Computed values

According to DD-PBE0 on HSE06 geometries, a pair made of a substitutional manganese impurity at the gallium site and a substitutional arsenic impurity at the nitrogen site in gallium mononitride (charge -1, spin 5/2, about C3v symmetry, nucleus: Ga with 4 N at 1.90 to 1.99 Å, 2.84 Å from the atom with the most spin, mean of 3 alike) (remark: the isotropic part lacks core polarization) has an isotropic ⁶⁹Ga hyperfine coupling a of 1.84 MHz and an axial ⁶⁹Ga hyperfine coupling b (A∥ = a + 2b) of -0.53 MHz.